Task: estimate the r2SCAN with HSE06 band edges result for V$_{S}$ in Ge1 In2 S4 (space group Pnma, #62) (site 4c at 0.38 0.25 0.47, in the growth that favours it most) (remark: further charges may be stable).
Answer: formation energy with Fermi level in mid gap 1.43 eV

Task: estimate the DFT (r2SCAN) result for a self-localized hole in Be3 Te4 Zn1 (space group P$\bar{4}$3m, #215) (remark: no self-trapped carrier was found).
Answer: trapping energy 0.00 eV

Q: What does r2SCAN with HSE06 band edges give for Ce$_{Lu}$ in Lu1 O2 Rb1 (space group R$\bar{3}$m, #166) (in the growth that favours it most)?
A: The formation energy with Fermi level in mid gap is -0.52 eV.

Task: estimate the r2SCAN+rVV10 result for a (110)-oriented C$_8$H$_{10}$Cl$_2$MnN$_4$O$_2$ surface (space group C2/c, #15) (top layer Cl, then half a layer of H and H).
Answer: outer atoms move out from slab middle (Cl) -0.10 Å

Q: What does DFT (r2SCAN) give for the O$_{C}$–N$_{C}$ center in beta-SiC?
A: The lowest energy found relative to the nearest pair (charge +3, 4.36 Å apart) is -0.28 eV.

Task: estimate the hybrid DFT (HSE06) result for interstitial H in Mg2B24C (space group P-4n2).
Answer: transition level above valence band (+1/0) 2.35 eV, transition level below conduction band (+1/0) 1.04 eV, transition level above valence band (0/-1) 2.72 eV and transition level below conduction band (0/-1) 0.67 eV

Task: estimate the r2SCAN with HSE06 band edges result for C$_{N}$ in Hf3 N2 O3 (space group Cm, #8) (site 2a at 0.56 0 0.36) (remark: further charges may be stable).
Answer: unpaired electrons (charge +3) 0.00, unpaired electrons (charge 0) 1 and unpaired electrons (charge -1) 0.00

Q: What does DFT (r2SCAN) give for a configurationally random alloy of BaYLaPdO$_5$ (space group P4/mbm, #127)?
A: The formation energy is -2.91 eV per atom.